First-principles data

monoclinic Ge4Ni3 [C2/m, no. 12], (001) facet, 4.7 Å thick / HSE / workfunction: 4.55 eV
rhombohedral AsSSc2 [R-3m, no. 166], (11-20) facet, 13.1 Å thick / r²SCAN / workfunction: 3.42 eV
rhombohedral CaPtZn2 [R3m, no. 160], (11-20) facet, 6.5 Å thick / r²SCAN / workfunction: 3.45 eV
tetragonal Al5Co2Ni2Pt [P4/mmm, no. 123], (110) facet, 6.0 Å thick / GGA-PBEsol / workfunction: 4.92 eV